Calculated properties

Ta3CN2 (space group Amm2) by DFT-PBEsol => energy of formation -1.02 eV per atom
anti-NiAs-type niobium mononitride by DFT-PBE => energy of formation -1.15 eV per atom [expt.: NbN (phase not stated): formation enthalpy = -59 kcal/mol (298 K)]
Rb2Sb2Al2O7 (space group No. 164) by DFT (LDA) (remark: doubtful: it includes the strain energy of another functional's geometry) => energy of formation -2.33 eV per atom
YScAlN3 (space group No. 156) by DFT-PBE => energy of formation -1.46 eV per atom